Q: What does PBEsol ΔSCF on r2SCAN+rVV10 geometries give for a surface Ru atom (bonded to 4 H and 9 Ru, and to Si of the adsorbate; 0.3 Å above the adsorbate-free surface's top heavy atom; one of 2 alike) beside intact adsorbed SiH2(NHtBu)2 on H/Ru(0001) (1 ML, fcc hollow) (surface concentration Γ = 0.63 nm⁻²) (remark: its lab check passed, but had no case like this; at best metastable, as a reacted form is lower)?
A: The core-level Ru 3d5/2 binding energy (from the Fermi level, calibrated to one measured line) is 279.90 eV and the core-level Ru 3d5/2 binding-energy shift (relative to the substrate's own line) is -0.09 eV.